Q: What does r2SCAN give for Sr2Pd3AuSn4 [No. 115]?
A: The average Bader charge of Sr is 1.43 e, the average Bader charge of Pd is -0.89 e, the average Bader charge of Au is -0.95 e and the average Bader charge of Sn is 0.19 e.

Task: estimate the r2SCAN result for Ba2RuF8 [No. 12].
Answer: cell volume per atom 18.0 Å³ per atom

Q: What does r2SCAN give for Cs4(HSeO4)(HSO4)3 [P1]?
A: The E_hull is 1 meV/atom, the cohesive energy per atom is 4.02 eV atom⁻¹ and the mass per unit volume is 3.41 g/cc.

Q: What does r2SCAN give for Sc5N4 [R-3m]?
A: The reflectance at a wavelength of 450 nm is 17 %, the reflectance at a wavelength of 550 nm is 13 %, the reflectance at a wavelength of 633 nm is 31 % and the reflectance at a wavelength of 650 nm is 38 %.

Task: estimate the r2SCAN result for Re4Si7 [Cm].
Answer: D(EF) with spin-orbit interaction 0.018 per eV per atom

Task: estimate the r2SCAN+rVV10 result for C9H22ClNO6 [No. 2].
Answer: cell volume per atom 7.6 Å³ per atom

Task: estimate the r2SCAN with spin–orbit coupling result for BaAlCl5 [No. 15].
Answer: spin splitting of the valence band 0.00 meV, k-linear spin-splitting coefficient of the valence band 0.00 eV Å, conduction-band spin splitting Δc 0.00 meV and SOC-induced spin-splitting parameter α (conduction band) 0.00 eV Å

Q: What does r2SCAN give for Cu3MnS4 [No. 121]?
A: The hyperbolic spectral bandwidth Δ(ħω) is 0.00 eV and the average imaginary part of the interband relative permittivity (800–2500 nm) is 5.2.

Task: estimate the r2SCAN result for Pd5In2Ga [Pbam].
Answer: average Bader charge of Pd -0.42 e, average Bader charge of In 0.76 e and average Bader charge of Ga 0.59 e

Task: estimate the r2SCAN result for CrB2 [P63/mmc].
Answer: minimum B–B interatomic distance 1.68 angstrom and NN Cr–B separation 2.09 angstrom

Q: What does r2SCAN give for europium(III) fluoride [No. 164]?
A: The Eu magnetic moment is 5.88 Bohr magnetons.

Task: estimate the r2SCAN result for MnPt6Ag [No. 123].
Answer: N_3d(EF) of Mn in states/(eV·Mn atom) 0.21, N_5d(EF) of Pt in states/(eV·Pt atom) 0.88 and N_4d(EF) of Ag in states/(eV·Ag atom) 0.11

Q: What does r2SCAN+rVV10 give for RbNaTcBr6 [P-31c]?
A: The n(Rb 4p) per atom summed over filled states is 6.0, the band center ε_4p − E_VBM of occupied Rb states is -9.24 eV, the n(Tc 4d) per atom summed over filled states is 5.3, the band center ε_4d − E_VBM of occupied Tc states is -2.55 eV, the n(Br 4p) per atom summed over filled states is 5.4 and the band center ε_4p − E_VBM of occupied Br states is -1.43 eV.

Task: estimate the r2SCAN+rVV10 shifted to the HSE06 gap result for TlGdP2S6 [No. 4].
Answer: refractive index n (λ → ∞) 2.44, ε_inf 5.97, RI at 589 nm 2.57, long-wavelength birefringence 0.091, birefringence at a wavelength of 589 nm 0.099 and Abbe value 15

Task: estimate the r2SCAN+rVV10 result for YBiS3 [No. 11].
Answer: average Bader charge of Y 2.03 e, average Bader charge of Bi 1.33 e and average Bader charge of S -1.12 e

Q: What does r2SCAN give for TiNb2 [No. 12]?
A: The n(Ti 3d) per atom summed over filled states is 2.8, the titanium 3d band centre (filled states only, Fermi level at zero) is -1.35 eV, the n(Nb 4d) per atom summed over filled states is 4.4 and the niobium 4d band centre (filled states only, Fermi level at zero) is -1.66 eV.

Q: What does r2SCAN+rVV10 give for Ag5AuTe4 [No. 12]?
A: The n(Ag 4d) per atom summed over filled states is 9.8, the silver 4d band centre (filled states only, Fermi level at zero) is -4.49 eV, the n(Au 5d) per atom summed over filled states is 9.7, the gold 5d band centre (filled states only, Fermi level at zero) is -4.30 eV, the n(Te 5s) per atom summed over filled states is 1.9 and the tellurium 5s band centre (filled states only, Fermi level at zero) is -11.38 eV.

Q: What does r2SCAN give for CaRh3Ga2 [P6/mmm]?
A: The bulk modulus B0 is 141 GPa.

Q: What does r2SCAN give for YPd2GeSi [P4/nmm]?
A: The reflectance at a wavelength of 450 nm is 42 %, the reflectance at a wavelength of 550 nm is 50 %, the reflectance at a wavelength of 633 nm is 64 % and the reflectance at a wavelength of 650 nm is 64 %.

Q: What does r2SCAN give for CaMgSe2 [R3m]?
A: The E_form is -1.79 eV atom⁻¹.

Q: What does r2SCAN give for CaYPt2P2 [No. 164]?
A: The resistivity–mean free path product along the worst axis is 881 ×10⁻¹⁶ Ω m².

Task: estimate the r2SCAN+U result for Rb2Pu2F7 [No. 65].
Answer: NN Pu–F separation 2.42 angstrom and NN Rb–F separation 2.70 angstrom

Q: What does HSE06 give for SrSbS2I [No. 11]?
A: The calculated band gap Eg is 2.43 eV.

Q: What does r2SCAN give for Ba3CuAu2 [Pnma]?
A: The Bader volume averaged over Ba sites is 32.4 Å^3, the Bader volume averaged over Cu sites is 22.7 Å^3 and the Bader volume averaged over Au sites is 40.5 Å^3.

Q: What does r2SCAN give for V2CrMn3 [No. 123]?
A: The reflectance at a wavelength of 450 nm is 44 %, the reflectance at a wavelength of 550 nm is 46 %, the reflectance at a wavelength of 633 nm is 54 % and the reflectance at a wavelength of 650 nm is 54 %.

Q: What does r2SCAN give for TiVAl6 [No. 123]?
A: The interband imaginary permittivity ε″ at 0.5 eV is 36, the interband imaginary permittivity ε″ at 0.75 eV is 24, the interband imaginary permittivity ε″ at 1 eV is 18, the interband imaginary permittivity ε″ at 1.25 eV is 17, the interband imaginary permittivity ε″ at 1.5 eV is 26 and the interband imaginary permittivity ε″ at 2 eV is 24.

Task: estimate the r2SCAN result for Rh3Ga [Pmmn].
Answer: average Bader charge of Rh -0.22 e and average Bader charge of Ga 0.65 e

Q: What does r2SCAN give for LiAgO [I4/mmm]?
A: The calculated band gap Eg is 1.49 eV.

Q: What does r2SCAN give for LaPdBN [No. 129]?
A: The n(La 5d) per atom summed over filled states is 1.7, the lanthanum 5d band centre (filled states only, Fermi level at zero) is -3.34 eV, the n(La 4f) per atom summed over filled states is 0.2, the lanthanum 4f band centre (filled states only, Fermi level at zero) is -2.98 eV, the n(Pd 4d) per atom summed over filled states is 9.1 and the palladium 4d band centre (filled states only, Fermi level at zero) is -3.94 eV.

Task: estimate the r2SCAN+U shifted to the HSE06 gap result for Cs2VOF4·H2O [No. 15].
Answer: refractive index at 589 nm for light polarized at 40° to a 1.53, 589 nm refractive index for polarization 43° off the c-axis 1.55 and refractive index at 589 nm for light polarized along b 1.66

Q: What does r2SCAN+rVV10 give for La2SbSe [No. 123]?
A: The bulk modulus B0 is 65 GPa.

Task: estimate the r2SCAN+rVV10 result for Y6BiAs2Se3 [C2/m].
Answer: elastic constant C11 171 GPa, elastic constant C12 27.5 GPa, elastic constant C13 31.0 GPa, elastic constant C22 142 GPa, elastic constant C23 68.1 GPa and elastic constant C33 134 GPa